crystal	case	method	remark	energy relative to the wurtzite phase [meV per formula unit]
rs-Al0.75Sc0.25N with 8.33 cation% Ga	stress-free, one quasi-random Al32Sc12Ga4N48 cell	DFT-r2SCAN	the same calculation in r2SCAN+rVV10 missed its lab check	247.5
layered hexagonal AlN alloyed with Zn and V (8.33% and 4.17% of the cation sublattice, respectively), flat layers imposed	stress-free, one quasi-random Al42Zn4V2N48 cell	HSE06 on r2SCAN+rVV10 geometries	not checked against measurements	214.1
layered hexagonal phase of Ga0.75Sc0.25N with an indium cation fraction of 4.17%, constrained to stay flat	stress-free, one quasi-random Ga34Sc12In2N48 cell	DFT-r2SCAN	not checked against measurements	276.7
rock salt AlN with B on 12.5% of the cation sites	stress-free, one quasi-random Al42B6N48 cell	HSE06 on r2SCAN+rVV10 geometries	the same calculation in r2SCAN+rVV10 missed its lab check	399.0